DFT results

Calculations on an O atom (bonded to 1 Ga and 2 Zn; 3.36 Å from the defect) at an O vacancy with one H 2.4 Å away (charge -1; as H on metal; the missing O was bonded to 4 Zn; the metals nearest to the vacant site are Zn at 1.6 Å, Zn at 1.6 Å, Zn at 1.8 Å, Zn at 2.3 Å and Zn at 3.2 Å) in gallium zinc oxide (amorphous, 1 Ga per 5 Zn) with HSE06 on r2SCAN geometries (remark: such values missed their lab check; a learned potential made the glass; the structure isn't a minimum in HSE06; it may ionize in a larger cell; metals trap two of the electrons, and in HSE06 such forms are almost never as stable as charge +1) yield an oxygen-17 quadrupolar coupling C_Q of -4.41 MHz.
With r2SCAN with semicore states, we obtain for an O atom (bonded to 1 In and 2 Ga at 1.81 to 2.15 Å) in amorphous In-Ga-Zn-O (In:Ga:Zn = 1:4:1) (defect-free, quenched sample 6) (remark: such values missed their lab check; a learned potential made the glass) an oxygen-17 quadrupolar coupling C_Q of 5.17 MHz.
With HSE06 on r2SCAN geometries, we obtain for an O atom (bonded to 1 In, 1 Ga and 1 Zn; 2.80 Å from the defect) at an O vacancy holding two H (charge +2; as one H on metal and a hydroxyl; the missing O was bonded to 1 In and 2 Ga; nearest metals Ga at 1.9 Å, In at 1.9 Å, Ga at 3.1 Å, Ga at 3.2 Å and Ga at 3.6 Å) in amorphous In-Ga-Zn-O (In:Ga:Zn = 2:3:1) (remark: such values missed their lab check; a learned potential made the glass; includes a lasting rearrangement of the glass) an oxygen-17 quadrupolar coupling C_Q of 5.48 MHz.
With LAK on r2SCAN geometries, we obtain for an O atom (bonded to 3 Ga and 1 Zn; 3.32 Å from the defect) at interstitial H (charge +1; as a hydroxyl; nearest metals Ga at 2.4 Å, Zn at 2.6 Å, Ga at 2.7 Å, Zn at 2.9 Å and Ga at 3.1 Å) in gallium zinc oxide (amorphous, 1 Ga per 1 Zn) (remark: such values missed their lab check; a learned potential made the glass) an oxygen-17 quadrupolar coupling C_Q of 3.60 MHz.
With LAK on r2SCAN geometries, we obtain for an O atom (bonded to 3 In and 1 Ga; 2.61 Å from the defect) at interstitial H (charge -1; as a hydroxyl; nearest metals Zn at 2.3 Å, In at 2.4 Å, In at 2.5 Å, In at 3.0 Å and In at 3.2 Å) in amorphous In-Ga-Zn-O (In:Ga:Zn = 3:1:1) (remark: such values missed their lab check; a learned potential made the glass; it may ionize in a larger cell; metals trap two of the electrons, and in HSE06 such forms are almost never as stable as charge +1) an oxygen-17 quadrupolar coupling C_Q of 3.38 MHz.
With r²SCAN, we obtain for an O atom (neighbours In at 2.11 Å (which has 4 O), In at 2.18 Å (6 O), In at 2.19 Å (5 O), In at 2.23 Å (5 O); 2.67 Å from the defect) at an O vacancy holding one H (charge -1; as H on metal; the missing O was bonded to 3 In; nearest metals In at 1.7 Å, In at 1.9 Å, In at 2.2 Å, In at 3.3 Å and In at 3.7 Å) in indium zinc oxide (amorphous, 2 In per 1 Zn) (remark: such values missed their lab check; a learned potential made the glass; it may ionize in a larger cell; metals trap two of the electrons, and in HSE06 such forms are almost never as stable as charge +1) an oxygen-17 quadrupolar coupling C_Q of 1.92 MHz and a quadrupolar asymmetry parameter ηQ of 0.45.
Calculations on an O atom (bonded to 2 Ga and 1 Zn at 1.87 to 1.98 Å) in gallium zinc oxide (amorphous, 1 Ga per 2 Zn) (defect-free, quenched sample 4) with r2SCAN with semicore states (remark: such values missed their lab check; a learned potential made the glass) yield an oxygen-17 quadrupolar coupling C_Q of 3.79 MHz.
Calculations on an O atom (bonded to 3 Ga; 3.23 Å from the defect) at an O vacancy (charge +2; the missing O was bonded to 1 In and 2 Ga; nearest metals Ga at 1.9 Å, In at 2.2 Å, Ga at 2.3 Å, Ga at 3.2 Å and Ga at 3.3 Å) in indium gallium oxide (amorphous, 1 In per 5 Ga) with r²SCAN (remark: such values missed their lab check; a learned potential made the glass) yield an oxygen-17 quadrupolar coupling C_Q of 4.58 MHz and a quadrupolar asymmetry parameter ηQ of 0.59.
With LAK on r2SCAN geometries, we obtain for an O atom (bonded to 1 In, 1 Ga and 1 Zn; 3.32 Å from the defect) at an O vacancy holding one H (charge +1; as H on metal; the missing O was bonded to 1 In, 1 Ga and 1 Zn; nearest metals Ga at 1.9 Å, Zn at 1.9 Å, In at 2.2 Å, Ga at 3.5 Å and Ga at 3.5 Å) in non-crystalline InGaZnO₄ formed by cooling at 3 kelvin per picosecond (remark: such values missed their lab check; a learned potential made the glass) an oxygen-17 quadrupolar coupling C_Q of 4.59 MHz.
Calculations on an O atom (bonded to 1 In, 1 Ga and 1 Zn at 1.82 to 2.06 Å) in amorphous In-Ga-Zn-O (In:Ga:Zn = 3:2:1) (defect-free, quenched sample 7) with r2SCAN with semicore states (remark: such values missed their lab check; a learned potential made the glass) yield an oxygen-17 quadrupolar coupling C_Q of 3.75 MHz.
With r²SCAN, we obtain for an O atom (bonded to 2 In and 2 Zn; 3.63 Å from the defect) at interstitial H (charge +1; as a hydroxyl; nearest metals In at 2.6 Å, Ga at 2.6 Å, In at 2.7 Å, In at 3.1 Å and In at 3.2 Å) in amorphous In-Ga-Zn-O (In:Ga:Zn = 2:1:3) (remark: such values missed their lab check; a learned potential made the glass; includes a lasting rearrangement of the glass; the sign means little, as η is near 1) an oxygen-17 quadrupolar coupling C_Q of -1.77 MHz and a quadrupolar asymmetry parameter ηQ of 0.94.
With HSE06 on r2SCAN geometries, we obtain for an O atom (bonded to 2 Ga and 1 Zn; 3.21 Å from the defect) at interstitial H (charge +1; as a hydroxyl; nearest metals Ga at 2.4 Å, Ga at 2.4 Å, Ga at 2.6 Å, Ga at 2.9 Å and Ga at 2.9 Å) in gallium zinc oxide (amorphous, 2 Ga per 1 Zn) (remark: such values missed their lab check; a learned potential made the glass; includes a lasting rearrangement of the glass) an oxygen-17 quadrupolar coupling C_Q of 5.86 MHz.
With LAK on r2SCAN geometries, we obtain for an O atom (neighbours Zn at 1.87 Å (which has 4 O), Zn at 1.90 Å (4 O), Zn at 1.93 Å (4 O); 2.41 Å from the defect) at an O vacancy holding one H (charge +1; as H on metal; the missing O was bonded to 1 Ga and 3 Zn; nearest metals Zn at 1.7 Å, Zn at 2.1 Å, Ga at 2.7 Å, Zn at 2.7 Å and Ga at 3.5 Å) in amorphous In-Ga-Zn-O (In:Ga:Zn = 1:3:6) (remark: such values missed their lab check; a learned potential made the glass) an oxygen-17 quadrupolar coupling C_Q of 2.54 MHz and a quadrupolar asymmetry parameter ηQ of 0.42.
Calculations on an O atom (bonded to 3 In; 3.01 Å from the defect) at an O vacancy with one H 3.7 Å away (charge -1; as H on metal; the missing O was bonded to 3 In; the metals nearest to the vacant site are In at 1.9 Å, In at 2.0 Å, In at 2.4 Å, In at 2.7 Å and Zn at 4.0 Å) in indium zinc oxide (amorphous, 5 In per 1 Zn) with HSE06 on r2SCAN geometries (remark: such values missed their lab check; a learned potential made the glass; the structure isn't a minimum in HSE06; it may ionize in a larger cell; metals trap two of the electrons, and in HSE06 such forms are almost never as stable as charge +1) yield an oxygen-17 quadrupolar coupling C_Q of 4.54 MHz.
Calculations on an O atom (bonded to 3 In and 1 Ga; 2.59 Å from the defect) at an O vacancy holding one H (charge -1; as H on metal; the missing O was bonded to 1 In, 2 Ga and 1 Zn; nearest metals Ga at 1.6 Å, Ga at 1.6 Å, Zn at 2.1 Å, In at 2.1 Å and In at 3.7 Å) in amorphous In-Ga-Zn-O (In:Ga:Zn = 2:1:1) with r²SCAN (remark: such values missed their lab check; a learned potential made the glass; it may ionize in a larger cell; metals trap two of the electrons, and in HSE06 such forms are almost never as stable as charge +1) yield an oxygen-17 quadrupolar coupling C_Q of -2.90 MHz and a quadrupolar asymmetry parameter ηQ of 0.50.
With r²SCAN, we obtain for an O atom (bonded to 4 Zn; 2.84 Å from the defect) at interstitial H (charge +1; as a hydroxyl; nearest metals Zn at 2.4 Å, Zn at 2.4 Å, Zn at 2.5 Å, Zn at 2.6 Å and Zn at 2.7 Å) in amorphous In-Zn oxide (In:Zn = 1:5) (remark: such values missed their lab check; a learned potential made the glass; includes a lasting rearrangement of the glass) an oxygen-17 quadrupolar coupling C_Q of 2.28 MHz and a quadrupolar asymmetry parameter ηQ of 0.78.
Calculations on an O atom (bonded to 3 Ga at 1.85 to 1.89 Å) (the 3rd highest in coupling of 3 such) in amorphous Ga-Zn oxide (Ga:Zn = 5:1) (defect-free, quenched sample 6) with LAK on r2SCAN geometries (remark: such values missed their lab check; a learned potential made the glass) yield an oxygen-17 quadrupolar coupling C_Q of 4.64 MHz.
With HSE06 on r2SCAN geometries, we obtain for an O atom (bonded to 1 In and 2 Ga; to 1 In, 2 Ga and 1 Zn without the defect; 3.48 Å from the defect) at interstitial H (charge -1; as a hydroxyl; nearest metals Zn at 2.2 Å, Ga at 2.2 Å, In at 2.7 Å, Zn at 2.8 Å and Ga at 3.1 Å) in amorphous In-Ga-Zn oxide (In:Ga:Zn = 1:2:1) (remark: such values missed their lab check; a learned potential made the glass; metals trap two of the electrons, and in HSE06 such forms are almost never as stable as charge +1) an oxygen-17 quadrupolar coupling C_Q of 5.73 MHz.
With r²SCAN, we obtain for an O atom (bonded to 3 Ga; to 4 Ga without the defect; 2.49 Å from the defect) at an O vacancy holding one H (charge -1; as H on metal; the missing O was bonded to 3 Ga; nearest metals Ga at 1.9 Å, Ga at 1.9 Å, Ga at 2.0 Å, Ga at 2.6 Å and Ga at 3.2 Å) in amorphous-phase Ga₂O₃ (remark: such values missed their lab check; a learned potential made the glass; metals trap two of the electrons) an oxygen-17 quadrupolar coupling C_Q of 3.70 MHz and a quadrupolar asymmetry parameter ηQ of 0.77.
Calculations on an O atom (bonded to 4 In; 2.54 Å from the defect) at an O vacancy (charge 0; the missing O was bonded to 3 In and 1 Ga; nearest metals Ga at 1.6 Å, In at 2.1 Å, In at 2.3 Å, In at 2.6 Å and In at 3.2 Å) in indium gallium oxide (amorphous, 1 In per 1 Ga) with HSE06 on r2SCAN geometries (remark: such values missed their lab check; a learned potential made the glass) yield an oxygen-17 quadrupolar coupling C_Q of -1.94 MHz.
With HSE06 on r2SCAN geometries, we obtain for an O atom (bonded to 1 In and 2 Zn; to 1 In, 1 Ga and 2 Zn without the defect; 3.86 Å from the defect) at interstitial H (charge +1; as a hydroxyl; nearest metals In at 2.6 Å, Zn at 2.7 Å, In at 2.8 Å, In at 2.8 Å and Ga at 2.9 Å) in amorphous In-Ga-Zn oxide (In:Ga:Zn = 5:1:6) (remark: such values missed their lab check; a learned potential made the glass) an oxygen-17 quadrupolar coupling C_Q of 5.48 MHz.
With r2SCAN with semicore states, we obtain for an O atom (bonded to 3 In and 1 Ga at 1.89 to 2.36 Å) in amorphous In-Ga oxide (In:Ga = 3:1) (defect-free, quenched sample 8) (remark: such values missed their lab check; a learned potential made the glass) an oxygen-17 quadrupolar coupling C_Q of -2.16 MHz.
With LAK on r2SCAN geometries, we obtain for an O atom (bonded to 1 In and 2 Ga at 1.82 to 2.12 Å) in indium gallium oxide (amorphous, 1 In per 2 Ga) (defect-free, quenched sample 8) (remark: such values missed their lab check; a learned potential made the glass) an oxygen-17 quadrupolar coupling C_Q of 4.51 MHz.
With LAK on r2SCAN geometries, we obtain for an O atom (bonded to 1 In and 3 Zn; 2.64 Å from the defect) at an O vacancy holding two H (charge +2; as one H on metal and a hydroxyl; the missing O was bonded to 1 In and 3 Zn; nearest metals In at 1.9 Å, Zn at 2.2 Å, Zn at 2.2 Å, Zn at 2.3 Å and In at 3.3 Å) in amorphous In-Zn oxide (In:Zn = 1:3) (remark: such values missed their lab check; a learned potential made the glass) an oxygen-17 quadrupolar coupling C_Q of -1.66 MHz.